r²SCAN gives a neutral In vacancy (V(In)) (site 2 of 4) in Sn2In6Ag3Au5 [Pmm2] (32-atom host supercell) a DOS within ~0.4 eV of E_F of 0.327 states/eV per atom.
HSE06 predicts that a (001) slab of Sn2Pd3Au2 [C2/m] (13.0 Å thick film) (remark: doubtful: it includes the strain energy of another functional's geometry) has a surface energy σ of 0.87 J/m².
r2SCAN+rVV10 gives a neutral native Ge interstitial (Ge(i)) in ordered GeSb2S0.5Te3.5 [Pm] (28-atom host supercell) a maximum host-atom displacement Δr_max of 0.458 Å.
SevenNet-0 (machine-learned potential) predicts that a neutral P vacancy (V(P)) in BPSe4 [I-4] (30-atom supercell, elemental reference states) has a ΔE_f of 1.14 eV.
vdW-DF-cx gives Sb-site Se (Se(Sb)) in B2PSb [R3m] (1 of 7 replaced) a calculated largest gap near E_F of 0.400 eV and a calculated energy of the lowest unoccupied state relative to the highest occupied state of 0.000 eV.
PBEsol predicts that a slab model of the (010) surface of Cu2Ba3O5 (thickness ≈ 8 Å, indices referred to the ordered cell, Pb substituted for the outermost Ba) has a magnetic moment of 0.05 μ_B/atom.
HSE06 gives TiCdBaSe4 [P21/m] a calculated E_gap of 2.15 eV.
LDA gives Pt-site Au (Au(Pt)) (next to 8 Al, 1 Cu, 1 Ni and 4 Pt) in Al6CuNi3Pt2 [Amm2] (1 of 4 replaced) a DOS within ~0.4 eV of E_F of 0.303 states/eV per atom.
optB88-vdW predicts that a (010) slab of HgBa2AsSb [P21/m] (14.1 Å thick film) (remark: doubtful: it includes the strain energy of another functional's geometry) has a surface energy σ of 0.68 J/m².
r²SCAN predicts that Ti-site Lu (Lu(Ti)) in spinel titanium disulfide (1 of 16 replaced) has a ΔE_sub of -0.41 eV.
PBEsol+DMFT gives a (100) film of V3Ga2 (about 10 Å thick, with Al for the outermost Ga) a largest paramagnetic-state d-shell local moment at long times of 0.770 μ_B, a maximum instantaneous local moment of a d shell of 2.174 μ_B and a quasi-particle mass in units of the bare band mass of 1.491.
PBEsol gives a neutral Au vacancy (next to 6 Bi and 2 Rh) in RhAu2Bi4 [C2/m] (28-atom cell, from the pure elements) a ΔE_f of 0.49 eV.
HISS predicts that the (100) surface of SnGeO4 [Pmmm] (7.6 Å film) (remark: doubtful: it includes the strain energy of another functional's geometry) has a surface energy σ of 2.05 J/m².
PBEsol gives RbY2TlS4 [P-6m2] a hole effective mass (harmonic mean over directions) of 0.851 m₀, a Voigt–Reuss–Hill shear modulus of 27.64 GPa, a Hill-averaged Young's modulus of 69.69 GPa, an elastic stiffness coefficient c11 of 86.46 GPa and an elastic stiffness coefficient c12 of 30.10 GPa.
HSE06 gives Nb3WV2C6 [Pm] a DOS within ~0.4 eV of E_F of 0.339 states/eV per atom.
LDA predicts that a (10-11) slab of Zr2Sc3N4 [R-3m] (5.5 Å thick film) (remark: doubtful: it includes the strain energy of another functional's geometry) has a surface energy σ of 2.86 J/m².
PBEsol predicts that a (100) slab of AgNaN2O4 [Fdd2] (5.8 Å thick film) (remark: doubtful: the cells may differ in a second way, such as a distortion that only some of them made, so their differences needn't come from the stated change) has a surface energy σ of 0.12 J/m².
HLE16 predicts that C-site Al (Al(C)) in RhBa3C3N3 [P63/m] (1 of 12 replaced) has a maximum local spin moment of 0.095 μ_B.
rev-vdW-DF2 predicts that Sn-site Al (Al(Sn)) in SnCaSr2Te4 [P2/m] (1 of 4 replaced) has a M_tot per cell of 0.901 μ_B and a maximum local spin moment of 0.162 μ_B.
r2SCAN+SOC gives a neutral Ba vacancy in Ba2IrAgN [P4/mmm] (30-atom cell) a DOS within ~0.4 eV of E_F of 0.374 states/eV per atom.
HSE06 predicts that Sn substituting for As in Na4CdAs2 [R-3m] (1 in 14) has a M_tot per cell of 1 μ_B and a maximum local spin moment of 0.274 μ_B.
PBEsol predicts that Al2Cu2PdFeHf2 [Pmm2] has a DOS within ~0.4 eV of E_F of 0.545 states/eV per atom and a maximum local spin moment of 1.316 μ_B.
PET-OMat-S (machine-learned potential) gives Al4RhTi7C4 [P-3m1] (middle pair) an E(pair) − E(isolated defects) of 0.143 eV.
mBEEF predicts that O-site P (P(O)) in potassium tantalate [Pm-3m] (1 of 24 replaced) has a M_tot per cell of 1 μ_B and a maximum local spin moment of 0.369 μ_B.